First-principles data

Q: What does r2SCAN+rVV10 give for the reaction RuCp2 → C10H9Ru* + H* (by C-H scission, with the H going to the surface's N; RuCp2 = bis(cyclopentadienyl)ruthenium) at a full inhibitor layer of pyridine (bound by pyridine → C5H4N* + ½ H2; 4.5 per nm²), less one molecule per cell, on clean TiN(100) (surface cell area 1.78 nm²) (remark: an unconfirmed saddle; other bonds change too; the inhibitors move aside, over an unknown barrier)?
A: The Bader charge of the reacting Ti atom at the transition state is 1.89 e, the Bader charge of the reacting N atom at the transition state is -1.73 e, the Bader charge of the reacting C atom at the transition state is -0.45 e and the Bader charge of the reacting H atom at the transition state is 0.36 e.